First-principles data

We ran harmonic transition-state theory on optB88-vdW//rev-vdW-DF2 on *MoO<sub>2</sub>F<sub>2</sub> + *Al → *MoO<sub>2</sub>F + *AlF on Mo(110) (remark: the same calculation in rev-vdW-DF2 missed its lab check on barriers) and found that its log10 k<sub>fwd</sub> (s⁻¹ per site, unit coverages) at 200 °C is 11.2, its log10 k<sub>fwd</sub> (s⁻¹ per site, unit coverages) at 300 °C is 11.4, its log10 k<sub>fwd</sub> (s⁻¹ per site, unit coverages) at 400 °C is 11.6 and its base-10 logarithm of the per-site reverse rate constant in s⁻¹ at 300 °C and unit coverages is 1.9.
We ran harmonic transition-state theory on RPBE//rev-vdW-DF2 on the reaction cyclo[C(CH3)(NCH3)N(CH3)Si]* → SiN(C(CH3)(NCH3))(CH3)* on Ru(10-11) (remark: a pose with a barely broken bond is lower; DFT didn't follow the whole path) and found that its log10(k<sub>1</sub>/s⁻¹), forward step, T = 200 °C is 5.9, its log10(k<sub>1</sub>/s⁻¹), forward step, T = 300 °C is 7.1 and its log10(k<sub>1</sub>/s⁻¹), forward step, T = 400 °C is 7.9.